When a nanosheet of AsP5 (#8) (3-layer slab) is calculated with rev-vdW-DF2, the computed minimum direct energy gap is 0.316 eV.
We ran MACE-MPA-0 (machine-learned potential) on a (100) slab of ferruccite (NaBF4) (#63) (3.4 Å thick film) and found that its surface energy per unit area is 0.2 J m-2.
When the (100) surface of SmScGe (I4/mmm) (8.6 Å film) is calculated with DFT (PBEsol), the DOS within ~0.2 eV of EF is 3.677 states/eV per atom, the near-EF spin polarization is 89.92 % and the largest on-site spin moment is 5.728 μB.
We ran r2SCAN meta-GGA on the point defect Ir_Co in UCoGa5 (#123) (1-in-4 replacement) and found that its DOS within ~0.4 eV of EF is 0.745 states/eV per atom.
We ran DFT (PBEsol) on the point defect Mn_Ru (site 1 of 2) in TiTaRu2 (#65) (1-in-12 replacement) and found that its substitution energy E_sub is 0.1 eV.
When TiNbCN (I41md) is calculated with DFT-LDA, the DOS within ~0.4 eV of EF is 0.353 states/eV per atom.
We ran r2SCAN meta-GGA on a neutral Ni vacancy in NiAg2Al3 (P-6m2) (24-atom cell) and found that its DOS within ~0.4 eV of EF is 0.276 states/eV per atom.
When the (010) surface of Cd2OS (Cm) (9.7 Å film) is calculated with DFT (PBEsol), the computed energy gap is 0.9 eV.
We ran r²SCAN+SOC on the Y3Ir (010) surface (#62) (9.2 Å thick film) (remark: doubtful: it includes the strain energy of another functional's geometry) and found that its surface energy per unit area is 1.0 J m-2.
We ran r2SCAN meta-GGA on Mo4Mn5CrFe2 (C2/m) (remark: doubtful: the average over energy may be far from the value at the Fermi level itself, and can even change the other way) and found that its DOS within ~0.4 eV of EF is 1.175 states/eV per atom.
We ran DFT (PBEsol) on the Sr2AlO4 (100) surface (#139) (9.4 Å thick film) and found that its workfunction is 4.9 eV.
When SrAg2Zn (#160) is calculated with DFT-LDA (remark: without LO-TO splitting), the top zone-centre optical mode is 193 cm-1.
We ran r2SCAN meta-GGA on Rb5AuO2Te (#123) and found that its arithmetic mean of the Voigt and Reuss shear moduli is 10.31 GPa, its Hill Young's modulus EH is 26.81 GPa, its elastic stiffness coefficient c11 is 40.57 GPa, its elastic stiffness coefficient c12 is 8.44 GPa, its elastic stiffness coefficient c13 is 13.48 GPa and its elastic stiffness coefficient c33 is 52.04 GPa.
When the point defect Hf_Ti in Ti2Pt3Ni3 (#47) (1-in-8 replacement) is calculated with PET-OMat-S (machine-learned potential), the substitution energy E_sub is -0.4 eV.
We ran r2SCAN meta-GGA on In8Si3GeO4 (C2) and found that its calculated density is 5.526 g/cc, its mean nearest-neighbour distance is 2.338 Å, its cell length a is 7.714 Å, its unit-cell parameter b is 11.51 Å, its lattice constant c is 7.713 Å and its β (conventional cell) is 90.01 °.
We ran r2SCAN meta-GGA on the MgTe (010) surface (#59) (7.0 Å thick film) and found that its E_vac − E_CBM is 3.1 eV.
We ran HSE06 hybrid DFT on the Pd2Te3 (10-11) surface (#167) (8.6 Å thick film) and found that its workfunction is 5.0 eV.
When the In6Al7 (10-11) surface (#166) (14.3 Å thick film) is calculated with mBEEF, the DOS within ~0.2 eV of EF is 0.450 states/eV per atom.
When a neutral O interstitial in Mn2Ni3Ge (R-3m) (24-atom cell) is calculated with HSEsol, the DOS within ~0.4 eV of EF is 0.343 states/eV per atom, the near-EF spin polarization is -21.25 %, the net spin magnetization integrated over the cell is 38.75 μB and the largest on-site spin moment is 4.238 μB.
When the point defect Cl_Te in La3RuTe (#12) (1-in-6 replacement) is calculated with HSE06 hybrid DFT (remark: doubtful: the cells may differ in a second way, such as a distortion that only some of them made, so their differences needn't come from the stated change), the DOS within ~0.4 eV of EF is 0.582 states/eV per atom.
When a neutral Mg interstitial in Sr2MgIr4Sb3 (P-4m2) (30-atom cell, from the pure elements) is calculated with HSE06 hybrid DFT (remark: doubtful: it includes the strain energy of another functional's geometry), the ΔEf is 2.2 eV.
When a nanosheet of ordered WSe0.5Te1.5 (#6) (4-layer slab) is calculated with r²SCAN-L, the DOS within ~0.2 eV of EF is 0.182 states/eV per atom.
When the Ca4Al2N (110) surface (#141) (6.8 Å thick film) is calculated with r2SCAN meta-GGA, the surface energy per unit area is 1.0 J m-2.
We ran r²SCAN-L on CrRu5 (#189) and found that its DOS within ~0.4 eV of EF is 0.955 states/eV per atom.
When Pu4SO3F4 (#121) is calculated with DFT (PBEsol), the net magnetic moment μ is 1.7 μB/atom.
We ran HISS on the Ni2AlP (010) surface (#14) (10.9 Å thick film) and found that its computed energy gap is 0.0 eV.
We ran TASK on Se substituting for P in MgPt5P (P4/mmm) (1 in 4) and found that its DOS within ~0.4 eV of EF is 0.330 states/eV per atom.
When a (001) slab of padmaite (PdBiSe) (6.4 Å thick film) is calculated with r²SCAN+SOC, the IP is 4.8 eV.
We ran r²SCAN+rVV10 on the (10-10) surface of Ti2Pt3Cu3 (R32) (6.1 Å film) and found that its DOS within ~0.2 eV of EF is 0.705 states/eV per atom.
When the Mg4RhAu2Ag (11-20) surface (#166) (6.8 Å thick film) is calculated with optPBE-vdW (remark: doubtful: it includes the strain energy of another functional's geometry), the surface energy per unit area is 1.0 J m-2.
When Se substituting for N (next to 4 Nb and 2 Zr) in ZrNbCN (Pmm2) (1 in 8) is calculated with r²SCAN+rVV10, the DOS within ~0.4 eV of EF is 0.267 states/eV per atom.
When the point defect V_Sn^0 (site 2 of 3) in ordered Sn0.1875Si0.8125 (#160) (48-atom simulation cell) is calculated with HSE06 hybrid DFT, the computed energy gap between occupied and unoccupied states is 0.000 eV.